First-principles data

formula	symmetry	system	functional	result
IrCo3Ni	Imm2	(010) in-plane biaxial strain of +1%	rVV10	density of states within about 0.4 eV of the Fermi energy 1.393 states/eV per atom; highest spin magnetic moment among all atomic sites 1.715 Bohr magnetons; E_strain 2.180 meV atom⁻¹; average in-plane stress (tensile positive) 2.812 GPa
PdNi6Ag2In3	P3m1	-	GGA-PBEsol	density of states within about 0.4 eV of the Fermi energy 0.860 states/eV per atom
Co13Fe3	Amm2	-	r²SCAN	density of states within about 0.4 eV of the Fermi energy 0.676 states/eV per atom; spin polarization around the Fermi energy -64.42 %; highest spin magnetic moment among all atomic sites 2.798 Bohr magnetons
Pt4NiGa	Cmmm	no spin	BLYP	density of states within about 0.4 eV of the Fermi energy 0.889 states/eV per atom
PbAg2IrF8	P2/m	-	LDA	density of states within about 0.4 eV of the Fermi energy 0.534 states/eV per atom
La2Fe4AsPN2	Amm2	FM state	GGA-PBEsol	density of states within about 0.4 eV of the Fermi energy 0.758 states/eV per atom
Ba2SrAg3In9	Fmm2	-	GGA-PBEsol	density of states within about 0.4 eV of the Fermi energy 0.431 states/eV per atom
La2MnIr2	C2/m	-	GGA-PBEsol	density of states within about 0.4 eV of the Fermi energy 0.779 states/eV per atom; highest spin magnetic moment among all atomic sites 3.075 Bohr magnetons